Crystal  Symmetry  Functional  Remark  ΔE_f [eV/atom]
Au4PbSnP4  Amm2  PET-OMat-S (machine-learned potential)  -  -0.16
K2Ge2Cl3Br3  P-4m2  PBEsol  -  -1.23
Cd2AsCl  P3m1  PBE+D3(BJ)  -  -0.34
Nb2SiC  P4/mmm  PBE  -  -0.01
D019 Ti3Sn  -  PBE  doubtful: it includes the strain energy of another functional's geometry  -0.29
La2AlTaO7  Cmmm  MACE-MPA-0 (machine-learned potential)  -  -2.94
InGa3Al2P6  P-4m2  PBEsol  -  -0.41
ordered Hf0.75Zr0.25O2  I-42m  MACE-MPA-0 (machine-learned potential)  -  -3.64
BaPbZr2O6  Pm  MACE-MPA-0 (machine-learned potential)  -  -2.99
GaAlO3  R3c  SevenNet-0+D3(BJ) (machine-learned potential)  -  -2.54
ScGaSb2  P3m1  PET-OMAD-S+D3(BJ) (machine-learned potential)  -  -0.15
Hg4TeSeS2  Cm  PBEsol  -  -0.14
Ba3HfSn2O9  Cmmm  PBE  -  -2.61
MgHgZn3Se5  R3m  PBE  -  -0.69
AgCuCl2  P3m1  LDA  -  -0.50
GeSi2  P-3m1  PBE  -  0.02